DFT results

Q: What does rev-vdW-DF2 give for a parallel bilayer of H-WTe2 on ZrS2 in AbC CaC stacking (site letters run upward, cations lowercase and anions uppercase, layers constrained to equal in-plane lattice constants) (remark: not checked against measurements; rough, as the gap is nearly or fully closed; sensitive to the choice of valence shells)?
A: The energy relative to AbC AbA stacking is 91.28 meV per unit cell and the vertical distance between the nearest atomic planes of adjacent layers is 3.738 Å.